Computed values

Formula & Space group & Case & Method & Work function [eV] \\
\hline
NbRhNi2 & Pmmn & (001) surface, 9.2 Å film & DFT (LDA) & 4.86 \\